DFT results

When Al4SiO8 [C2/m, No. 12] is calculated with r²SCAN, the formation energy per atom is -3.2 eV atom⁻¹.
When the (11-24) face of TiPtAl [P63/mmc, No. 194] is calculated with r²SCAN, the vacuum work function is 4.2 eV.
We ran derived from r²SCAN and from AFQMC on cohesion (with the RPA's size correction) on MgB4 [Pnma, No. 62] and found that its cohesive energy per unit volume (AFQMC) is 0.591 eV/Å³.
When AgCuGa2Te2Se2 [C2, No. 5] is calculated with r²SCAN+rVV10, the elastic shear modulus is 22 GPa and the Young's modulus is 59 GPa.
We ran r²SCAN on Sr2EuAs4 [Fdd2, No. 43] (remark: the magnetic order is undecided) and found that its maximum local magnetic moment is 6.79 Bohr magnetons, its magnetisation μ0M is 0.42 T, its Fermi-level spin polarization magnitude is 94 % and its FM stabilisation energy against the most favourable competing order is 2 meV per magnetic atom.
When Y3TcO7 [Amm2] is calculated with r²SCAN, the calculated VBM–CBM gap is 0.6 eV.
When β-Be3N2 is calculated with r²SCAN, the bulk modulus B is 223 GPa.
When Sr2H2ICl [P4mm] is calculated with r²SCAN, the bulk modulus B is 30 GPa.